Simulation summary

We ran DFT (r2SCAN) on Cd3BeS3Te [P3m1, trigonal] (remark: without LO-TO splitting) and found that its highest phonon wavenumber at q = 0 (without LO–TO splitting) is 602 cm^-1.
When Hg3ZnS3Se [P3m1, trigonal] (with the lattice vectors of Cd3ZnS3Se) is calculated with MACE-MPA-0 (machine-learned potential) (remark: without LO-TO splitting), the highest phonon wavenumber at q = 0 (without LO–TO splitting) is 296 cm^-1.
When RuPdNi2Si8 [P4/mmm, tetragonal] is calculated with DFT-PBEsol (remark: without LO-TO splitting), the highest phonon wavenumber at q = 0 (without LO–TO splitting) is 422 cm^-1.
When Sc2CuGa [P4/mmm, tetragonal] is calculated with SG4 (remark: without LO-TO splitting), the highest phonon wavenumber at q = 0 (without LO–TO splitting) is 271 cm^-1.
When KNaOsO4 [I-4] is calculated with WC (remark: without LO-TO splitting), the highest phonon wavenumber at q = 0 (without LO–TO splitting) is 885 cm^-1.
When LaFeAl4Ge2 [R-3m, rhombohedral] is calculated with SevenNet-l3i5 (machine-learned potential) (remark: without LO-TO splitting), the highest phonon wavenumber at q = 0 (without LO–TO splitting) is 307 cm^-1.
When HfTeH2 [R3m, rhombohedral] is calculated with DFT (r2SCAN) (remark: without LO-TO splitting), the highest phonon wavenumber at q = 0 (without LO–TO splitting) is 1275 cm^-1.
We ran DFT (r2SCAN) on BaHfN2O8 [C2/m] (remark: without LO-TO splitting) and found that its highest phonon wavenumber at q = 0 (without LO–TO splitting) is 1083 cm^-1.